Simulation summary

1. HgLa2PbSi2 [Imm2]: PW91 density of states within about 0.2 eV of the Fermi level 0.387 states/eV per atom